Simulation summary

When gamma′-Ni₄N is calculated with SevenNet-0 (machine-learned potential), the ΔE (vs. P4̄3m phase) is -189.7 meV/atom.